Within r2SCAN+SOC, SrAuScSe3 (Cmcm) is found to have a valence-band spin splitting Δv of 0.00 meV, a valence-band spin-splitting constant of 0.00 eV Å, a conduction band spin-splitting energy of 0.00 meV and a CB spin-splitting coefficient α of 0.00 eV Å.
tetragonal Na6PoO5 (I4mm, #107) was studied in r²SCAN, where its enthalpy of formation equals -1.43 eV per atom.
Within r²SCAN, monoclinic Na4MgH6 (Cc, #9) is found to have a minimum Mg–H interatomic distance of 1.86 Å and a minimum Na–H interatomic distance of 2.15 Å.
monoclinic TaS3 (P21/m, #11) was studied in r2SCAN+rVV10, where its shear modulus equals 33.0 GPa, its elastic modulus (E) equals 82.3 GPa, its Poisson ratio (ν) equals 0.25, its density equals 6.14 g/cm³, its B equals 41.9 GPa and its universal anisotropy factor AU equals 5.0. Measurements on TaS3 (monoclinic, P21/m) find a density of 6.2 g/cm³ (X-ray diffraction). Measurements on TaS3 (orthorhombic, C2221) find a Young's modulus of 350 GPa (298 K, along chain axis, vibrating reed).
Within r2SCAN+U, monoclinic Rb2NaCeBr6 (P21/c, #14) is found to have a μ0M of 0.032 T.
rhombohedral CaScMg2Pd4 (R-3m, #166) was studied in r²SCAN, where its number of electrons in occupied 3d states per Sc atom equals 1.8, its occupied Sc 3d band center relative to the Fermi level equals -2.66 eV, its number of electrons in occupied 4d states per Pd atom equals 9.5 and its occupied Pd 4d band center relative to the Fermi level equals -3.21 eV.
Within r²SCAN, tetragonal NiPt3Cu2 (P4/mmm, #123) is found to have a logarithmic derivative of the magnetic moment with respect to volume of 0.42 and a B of 219 GPa.
tetragonal CrIrPt2 (P4/mmm, #123) was studied in r²SCAN, where its main component Vzz of the EFG tensor at Cr equals 1.00 ×10²¹ V/m², its EFG asymmetry parameter η at the Cr site equals 0.00, its abs(CQ) for Cr equals 3.64 MHz and its highest nuclear quadrupole resonance frequency of chromium equals 1.82 MHz.
Within r²SCAN, tetragonal Mg4Pd3Ga (P4/mmm, #123) is found to have a mean Bader basin volume V_Bader of Mg of 5.7 Å3, a mean Bader basin volume V_Bader of Pd of 26.8 Å3 and a mean Bader basin volume V_Bader of Ga of 27.3 Å3.
Within r²SCAN, orthorhombic Nb6AlSn (Amm2, #38) is found to have a bulk modulus of 166 GPa.
NaCa2HgF8 (Pmmm) was studied in r²SCAN, where its minimum Hg–F interatomic distance equals 2.17 Å, its minimum Ca–F interatomic distance equals 2.25 Å and its minimum Na–F interatomic distance equals 2.42 Å.
hexagonal NiCu3 (P-6m2, #187) was studied in r2SCAN+SOC, where its orbital contribution to the Ni magnetic moment with spins oriented along the c axis equals 0.038 μB and its mL(Ni) with spins along the a direction equals 0.029 μB.
orthorhombic VMoNi6 (Pmm2, #25) was studied in r²SCAN, where its nearest-neighbour Ni–Ni distance equals 2.44 Å, its minimum Mo–Ni interatomic distance equals 2.47 Å and its minimum V–Ni interatomic distance equals 2.47 Å.
Within r²SCAN, hexagonal DyNiSn (P-62m, #189) is found to have a minimum Ni–Sn interatomic distance of 2.69 Å and a minimum Dy–Ni interatomic distance of 2.93 Å.
triclinic C4H7N7O4 (P-1, #2) was studied in r2SCAN+rVV10, where its ΔE_hull equals 484 meV atom⁻¹, its atomization energy per atom equals 4.31 eV per atom and its density equals 1.79 g/cm³.
trigonal Sr3Fe2ZrO9 (P-3m1, #164) was studied in HSE06, where its maximum absolute local magnetic moment on Fe (atomic-sphere integration) equals 3.52 μB.
Within r²SCAN, triclinic La13Zn2 (P-1, #2) is found to have a minimum La–Zn interatomic distance of 3.13 Å and a nearest-neighbour La–La distance of 3.41 Å.
triclinic SrCo(PO4)2 (P-1, #2) was studied in r2SCAN+U, where its bulk modulus equals 39 GPa.
Within r2SCAN+rVV10, orthorhombic Ba2MnInS5 (Cmc21, #36) is found to have a mean Mn spin moment together with the spin it induces in its surroundings of 4 μB.
Lu2W3O12 (C2/c) was studied in r²SCAN, where its shear modulus equals 41.5 GPa, its elastic modulus (E) equals 107 GPa, its Poisson ratio (ν) equals 0.29, its density equals 8.23 g/cm³, its B equals 85.8 GPa and its universal anisotropy factor AU equals 0.53.
rhombohedral RhPd2Pt2 (R-3m, #166) was studied in r²SCAN, where its number of electrons in occupied 4d states per Rh atom equals 8.1, its occupied Rh 4d band center relative to the Fermi level equals -2.81 eV, its number of electrons in occupied 4d states per Pd atom equals 9.3, its occupied Pd 4d band center relative to the Fermi level equals -2.55 eV, its number of electrons in occupied 5d states per Pt atom equals 8.9 and its occupied Pt 5d band center relative to the Fermi level equals -3.49 eV.
hexagonal La2Pt2GeAs (P-6m2, #187) was studied in r²SCAN, where its number of electrons in occupied 4p states per As atom equals 3.7 and its occupied As 4p band center relative to the Fermi level equals -3.37 eV.
Within r²SCAN, trigonal Rh2PtIn3 (P-3m1, #164) is found to have a real permittivity ε′ at 633 nm of -1.3 and an imaginary permittivity ε″ at 633 nm of 12.
tetragonal V4NiRu5 (P4/mmm, #123) was studied in r2SCAN+SOC, where its orbital contribution to the Ni magnetic moment with spins oriented along the c axis equals 0.065 μB and its mL(Ni) with spins along the a direction equals 0.044 μB.